{"formula": "atomic Cl adsorbed on amorphous SiO2 with 4.1 OH per nm²", "case": "coverage 0.69 per nm²", "xc": "r2SCAN+rVV10", "remark": "this method missed its lab check; one small patch, and a learned potential made the glass; the surface is metastable, as it has a lower form", "adsorption energy (negative if bound) [eV]": -0.52, "adsorption energy (against half a free Cl2 molecule) [eV]": 0.79}